Y3PdNiCuSi3 (P-6), (0001) biaxial strain, ε∥ = +2.4%, ε⊥ = 0 / CHGNet 0.3.0 (machine-learned potential) / energy relative to the unstrained cell: 9.121 meV/atom / mean in-plane stress, positive in tension: 3.179 GPa
C6H18N8O6S2 (P-1), (001) biaxial strain, ε∥ = -3.6%, ε⊥ = 0 / r2SCAN+D3(BJ) / energy relative to the unstrained cell: 4.235 meV/atom / mean in-plane stress, positive in tension: -2.427 GPa
RuO4 (C2/c), +1% (001) biaxial strain / r2SCAN+D3(BJ) / energy relative to the unstrained cell: -0.003 meV/atom / mean in-plane stress, positive in tension: 0.318 GPa
Fe3Al2 (Fdd2), -0.8% biaxial strain in the (010) plane / MEAM (force field) / energy relative to the unstrained cell: 1.219 meV/atom / mean in-plane stress, positive in tension: -1.943 GPa